Sn2AsPS6 (space group R3) was studied in r2SCAN+rVV10 (remark: doubtful), where its average electron effective mass equals 0.44 m0. Within DFT-PBEsol, C1 Hf2 N4 (space group P-3m1) is found to have an average electron effective mass of 1.06 m0. barium strontium zirconium oxide (Ba2SrZr3O9) (space group P63/mmc) was studied in DFT (r2SCAN), where its average electron effective mass equals 0.60 m0. Sc2SnSi3O11 (space group P1) was studied in rVV10, where its average electron effective mass equals 0.78 m0. Within DFT (r2SCAN), HfNF (space group R-3m) is found to have an average electron effective mass of 0.95 m0. Al4 Ge3 O14 Si1 (space group R-3m) was studied in r2SCAN+D3(BJ), where its average electron effective mass equals 0.33 m0. Within r2SCAN+D3(BJ), C2 F6 O6 Se2 Zn1 (space group R-3) is found to have an average electron effective mass of 0.96 m0. Within DFT (r2SCAN), lead magnesium zinc selenide (PbMg2ZnSe4) (space group Pm) is found to have an average electron effective mass of 0.31 m0. Ba3HfZr2O9 (space group P-3m1) was studied in DFT-PBEsol, where its average electron effective mass equals 0.48 m0. CsLiO (space group P4/nmm) was studied in DFT (LDA), where its average electron effective mass equals 0.53 m0. Within DFT (LDA), Ag1 Cu1 Ge1 S4 Zn1 (space group I-4) is found to have an average electron effective mass of 0.09 m0. Within DFT-PBEsol, Al6PAs4Sb (space group Pmm2) is found to have an average electron effective mass of 0.33 m0.